Simulation summary

- Ga<sub>5</sub>IrZr<sub>3</sub> (P-62m): r²SCAN (remark: metallic, and in good metals electrons carry most of the heat) κ<sub>e</sub> (Wiedemann–Franz, 300 K) 14 W m-1 K-1, ratio of bulk modulus to shear modulus 1.74, compressional wave velocity 5.30 km/s, transverse sound velocity 3.03 km/s, Debye sound velocity v<sub>D</sub> 3.36 km/s, Debye temperature θ<sub>D</sub> 387 K, κ<sub>min</sub> 0.94 W m-1 K-1
- Al<sub>3</sub>CuIr<sub>2</sub>Y<sub>3</sub> (P-62m): r²SCAN (remark: metallic, and in good metals electrons carry most of the heat) κ<sub>e</sub> (Wiedemann–Franz, 300 K) 18 W m-1 K-1, ratio of bulk modulus to shear modulus 2.43, compressional wave velocity 4.78 km/s, transverse sound velocity 2.46 km/s, Debye sound velocity v<sub>D</sub> 2.76 km/s, Debye temperature θ<sub>D</sub> 309 K, κ<sub>min</sub> 0.76 W m-1 K-1
- ordered Hf<sub>0.25</sub>Zr<sub>0.75</sub>Si (Pm): r²SCAN (remark: metallic, and in good metals electrons carry most of the heat) κ<sub>e</sub> (Wiedemann–Franz, 300 K) 37 W m-1 K-1, ratio of bulk modulus to shear modulus 1.51, compressional wave velocity 6.52 km/s, transverse sound velocity 3.86 km/s, Debye sound velocity v<sub>D</sub> 4.28 km/s, Debye temperature θ<sub>D</sub> 491 K, κ<sub>min</sub> 1.2 W m-1 K-1
- RhPtZn2 (Fm-3m): r²SCAN (remark: metallic, and in good metals electrons carry most of the heat) κ<sub>e</sub> (Wiedemann–Franz, 300 K) 220 W m-1 K-1, ratio of bulk modulus to shear modulus 2.52, compressional wave velocity 4.84 km/s, transverse sound velocity 2.47 km/s, Debye sound velocity v<sub>D</sub> 2.77 km/s, Debye temperature θ<sub>D</sub> 345 K, κ<sub>min</sub> 0.95 W m-1 K-1
- Sn<sub>2</sub>Nb (Fddd): r²SCAN (remark: metallic, and in good metals electrons carry most of the heat) κ<sub>e</sub> (Wiedemann–Franz, 300 K) 5.6 W m-1 K-1, ratio of bulk modulus to shear modulus 2.12, compressional wave velocity 4.57 km/s, transverse sound velocity 2.46 km/s, Debye sound velocity v<sub>D</sub> 2.75 km/s, Debye temperature θ<sub>D</sub> 290 K, κ<sub>min</sub> 0.66 W m-1 K-1
- TbB<sub>2</sub>C<sub>2</sub> (P4/mbm): r²SCAN (remark: metallic, and in good metals electrons carry most of the heat) κ<sub>e</sub> (Wiedemann–Franz, 300 K) 45 W m-1 K-1, ratio of bulk modulus to shear modulus 1.39, compressional wave velocity 7.46 km/s, transverse sound velocity 4.52 km/s, Debye sound velocity v<sub>D</sub> 4.99 km/s, Debye temperature θ<sub>D</sub> 684 K, κ<sub>min</sub> 1.9 W m-1 K-1
- Ni<sub>2</sub>NbSi<sub>2</sub> (I4/mmm): r²SCAN (remark: metallic, and in good metals electrons carry most of the heat) κ<sub>e</sub> (Wiedemann–Franz, 300 K) 27 W m-1 K-1, ratio of bulk modulus to shear modulus 2.27, compressional wave velocity 6.91 km/s, transverse sound velocity 3.64 km/s, Debye sound velocity v<sub>D</sub> 4.07 km/s, Debye temperature θ<sub>D</sub> 518 K, κ<sub>min</sub> 1.4 W m-1 K-1
- ZnRhCa (Imma): r²SCAN (remark: metallic, and in good metals electrons carry most of the heat) κ<sub>e</sub> (Wiedemann–Franz, 300 K) 28 W m-1 K-1, ratio of bulk modulus to shear modulus 2.62, compressional wave velocity 4.68 km/s, transverse sound velocity 2.35 km/s, Debye sound velocity v<sub>D</sub> 2.64 km/s, Debye temperature θ<sub>D</sub> 300 K, κ<sub>min</sub> 0.76 W m-1 K-1